Task: estimate the r2SCAN meta-GGA result for monoclinic MnTeO$_3$F (space group P2$_1$/c).
Answer: magnetization M 0.7 μB/atom

Q: What does r2SCAN meta-GGA give for cubic Mo$_4$GaSe$_8$ (space group F$\bar{4}$3m)?
A: The magnetization M is 0.1 μB/atom.

Experimentally, unstrained MnB2 (AlB2 type, P6/mmm) has a saturation moment per atom of 0.0833 μB (bulk magnetic measurements).
Q: What does DFT (PBE) give for hexagonal MnB$_2$ (space group P6/mmm) (+2.25% shear deformation between [11$\bar{2}$0] and [0001]) (remark: not the ground state)?
A: The magnetization M is 0.6 μB/atom.

Task: estimate the DFT (PBE) result for tetragonal Hf$_5$CrN$_6$ (space group P4/mmm) (lattice parameters set to Hf$_5$TiN$_6$ values).
Answer: magnetization M 0.2 μB/atom

In the lab, FeF2 (amorphous) shows a saturation moment per atom of 1.3 μB (film, approximate; saturated at high field, below 21 K, magnetization).
Task: estimate the DFT (PBE) result for rutile FeF$_2$ (space group P4$_2$/mnm) (+2.25% shear deformation between [110] and [001]).
Answer: magnetization M 0.0 μB/atom

Q: What does rev-vdW-DF2 give for hexagonal FeNbS$_4$ (space group P$\bar{6}$m2) (+3% biaxial strain parallel to (0001))?
A: The magnetization M is 0.3 μB/atom.

Q: What does DFT (PBEsol) give for orthorhombic MgPtMnO$_4$ (space group Imma) (magnetic moments reversed on every other (110) plane)?
A: The magnetization M is 0.0 μB/atom.

Task: estimate the DFT (PBEsol) result for monoclinic TiVO$_4$ (space group P2$_1$/c) (under biaxial strain of -1.5% in the (001) plane, other dimensions fixed).
Answer: magnetization M 0.2 μB/atom